Within r2SCAN+rVV10, a Ti3Sn7O20(010) slab in Cmmm is found to have an ionization potential of 7.61 eV.
a betaII-Li2FeSiO4(010) slab was studied in DFT (r2SCAN), where its ionization potential equals 2.90 eV.
Within DFT (r2SCAN), the (10-1) surface of Ca2ScNbO6 in P21/c is found to have an ionization potential of 6.13 eV.
The (100) surface of PbSc2S4 in Pnma was studied in DFT (r2SCAN), where its ionization potential equals 5.51 eV.
The (01-1) surface of ZnMoO4 in P-1 was studied in DFT (r2SCAN), where its ionization potential equals 7.51 eV.
a SnSe2(001) slab in P21/c was studied in r2SCAN+rVV10, where its ionization potential equals 6.27 eV.
Within r2SCAN+rVV10, the (010) surface of Cu2MgSiS4 in Pmn21 is found to have an ionization potential of 5.31 eV.
a ZnAl2S4(0001) slab in P-3m1 was studied in r2SCAN+rVV10, where its ionization potential equals 4.00 eV.
Within r2SCAN+rVV10, an AgZnGaSe3(010) slab in Cm is found to have an ionization potential of 5.85 eV.
Within DFT (r2SCAN), an olivine-type NaTmGeO4(010) slab (remark: 4f levels left out) is found to have an ionization potential of 6.00 eV.
a MgHg2CdTe4(001) slab in I-42m was studied in DFT (r2SCAN), where its ionization potential equals 5.61 eV.
an AgHg2GaS4(120) slab in Pmn21 was studied in r2SCAN+rVV10, where its ionization potential equals 6.00 eV.
Within DFT (r2SCAN), a Li3BiS3(0001) slab in P-31m is found to have an ionization potential of 4.88 eV.
Within DFT (r2SCAN), a LiBiSi2O6(110) slab in C2/c is found to have an ionization potential of 7.82 eV.
an Y2SnTe4(100) slab in C2/m was studied in r2SCAN+rVV10, where its ionization potential equals 4.79 eV.
Within r2SCAN+rVV10, the (001) surface of CdSeO3 in Pnma is found to have an ionization potential of 6.91 eV.